Compound & Symmetry & Case & Theory & Remark & Result & observed \\
\hline
tetragonal Cd₄ZnTe₅ & I-4, No. 82 & Se_Te defect (next to 3 Cd and 1 Zn), 1 in 15 & DSH & - & calculated widest band gap in the vicinity of the Fermi level 1.907 eV; calculated E_LUMO − E_HOMO 1.907 eV & Cd0.8Zn0.2Te (alloy, F-43m): optical gap 1.57 eV (300 K, transmission cut-on energy, optical transmission) \\
monoclinic ZrSn₃S₄Se₄ & C2/m, No. 12 & Sb_S defect (next to 3 Sn), 1 in 8 & LDA & doubtful: it includes the strain energy of another functional's geometry & substitution energy 0.88 eV & - \\
orthorhombic HgSe(001) & Pmmn, No. 59 & 12.8 Å film & r2SCAN & doubtful: it includes the strain energy of another functional's geometry & specific surface energy 0.29 J/m^2 & - \\
monoclinic SrZnSn₂(010) & P2₁/m, No. 11 & 9.0 Å film & HISS & doubtful: it includes the strain energy of another functional's geometry & specific surface energy 0.59 J/m^2 & - \\